DFT results

[HSE06] Zn₂Cu₄Ca, (101) film, around 8 Å in thickness, indices relative to the ordered structure's axes, outermost Cu exchanged for Mn: E_vac − EF = 4.07 eV